HfRh₆Si₄ in #187, substitutional cobalt on the rhodium site (5-fold site), sublattice concentration 1/18
functional: r2SCAN meta-GGA
lattice constant a: 6.918 Å
lattice constant c: 3.681 Å
mean distance from the doped site to its 5 nearest neighbours: 2.391 Å
change in volume per atom: -0.865 %

TiNb2SiGe5 in C2
functional: DFT (PBEsol)
density of states within about 0.4 eV of the Fermi level: 0.317 states/eV per atom
shear modulus (Hill average): 120.1 GPa
Young's modulus (Hill average): 285.9 GPa
highest zone-centre vibration of the computed cell: 345.8 cm⁻¹
energy of mixing from TiNb2Ge6 and TiNb2Si6 in the C222 structure: 10.22 meV/atom
Poisson's ratio (Hill average): 0.190

Pb₃Se₄Sn (100) surface in #139, 15.2 Å thick film
functional: DFT (PBEsol)
remark: doubtful
surface energy: 0.20 J/m2

GaRhZn₂ in #11
functional: DFT (PBEsol)
lowest optical phonon at the zone centre (negative if imaginary): 57.44 cm⁻¹

AuInTe₂ in #121
functional: optPBE-vdW
electron effective mass: 0.25 m_e

Cu₃Mg₂P in #194, substitutional gold on the magnesium site, sublattice concentration 1/12
functional: r2SCAN+D3(BJ)
substitution energy: 0.13 eV

Al2Ga3N3As2 in C2
functional: r2SCAN meta-GGA
volume: 14.9 Å³/atom

Ti4Si3Ge in P2/m, neutral Si vacancy (site 3 of 3), 32-atom cell, from the pure elements
functional: rMS-RPBEl
remark: doubtful: it includes the strain energy of another functional's geometry
formation energy: 2.14 eV

CoGe₂La₂ in #12
functional: BEEF-vdW
density of states within about 0.4 eV of the Fermi level: 0.846 states/eV per atom

Br₅Ca₄P (010) surface in #12, 4.2 Å thick film
functional: MGGAC
electron affinity: 2.30 eV

AsIn₆Sb₅ in #1, substitutional lead on the indium site (site 3 of 6), sublattice concentration 1/18
functional: r2SCAN meta-GGA
remark: doubtful
substitution energy: 0.91 eV

C₄NbScTiZr in #74
functional: PET-OMAD-S (machine-learned potential)
formation energy: -0.74 eV/atom